a mean-field microkinetic model on rev-vdW-DF2 (worse than guessing on published processes) run on thermal ALD of Ti5Si3 on Si/Ti-terminated Ti5Si3(0001) from Ti(CH3)2Cp2, then Si2H6, doses: 10 Pa for 2 s then 100 Pa for 10 s, with 5 s purges (remark: this model missed its lab check; the model has no sink for the precursor's carbon, so any that stays limits growth; no growth of Ti5Si3, with solid SiC favoured; that may be false, as this functional puts deposition too far uphill) finished: net Si growth per cycle (200 °C) = 0.00 atoms/nm², net Ti growth per cycle (200 °C) = 0.00 atoms/nm², net Si growth per cycle (300 °C) = 0.00 atoms/nm², net Ti growth per cycle (300 °C) = 0.00 atoms/nm², net Si growth per cycle (400 °C) = 0.00 atoms/nm², net Ti growth per cycle (400 °C) = 0.00 atoms/nm²